Computed values

Fe$_{2}$RuBiO$_{6}$ [R3]
functional: PBEsol
length of lattice vector a: 5.285 Å
length of lattice vector c: 14.01 Å
ρ$_{calc}$: 7.613 g cm⁻³
average nearest-neighbor distance ⟨d$_{NN}$⟩: 1.978 Å

ReMoS$_{2}$Se$_{2}$ [P3m1], at 1.5 GPa
functional: PBE+D3(BJ)
length of lattice vector a: 3.164 Å
length of lattice vector c: 12.18 Å
ρ$_{calc}$: 7.926 g cm⁻³
average nearest-neighbor distance ⟨d$_{NN}$⟩: 2.432 Å
min. Mo–1NN distance: 2.393 Å
maximum distance from Mo to its first-shell neighbors: 2.515 Å